formula & symmetry & functional & volume [Å³/atom] \\
\hline
ordered SrTe0.5Se2.5 & Cmm2 & HSE06 & 26.9 \\
L12 AlCu3 & - & r2SCAN & 12.1 \\
ordered RuSi0.5Ge0.5 & P21 & PBEsol & 13.5 \\
Rh2RuZr3 & P-3m1 & r2SCAN & 17.5 \\
Cd4HgS2Se3 & R3m & PBEsol & 27.0 \\
In3Se2S2 & C2/m & PBEsol & 23.3 \\
Cd3S3Se2Zn2 & Imm2 & HSE06 & 24.4 \\
InSe3Y4 & I4/mmm & HSE06 & 25.4 \\
CoFeMo5 & Amm2 & MACE-MPA-0 (machine-learned potential) & 14.5 \\
SrMg6Zn4 & P-6m2 & HSE06 & 21.8 \\
Ge4HfMn4Rh4Zr3 & P-43m & PBEsol & 14.3 \\
CoFe2NiPt2 & P4mm & EAM (force field) & 12.2 \\
BeCdSeTe3Zn2 & Cm & HISS & 26.8 \\
Ag2F5H2 & Immm & SevenNet-0 (machine-learned potential) & 13.6 \\
CoNb5RhV & Pmm2 & PET-OMat-S (machine-learned potential) & 16.3 \\
InIr2Nb2 & P4/mbm & PBEsol & 17.2 \\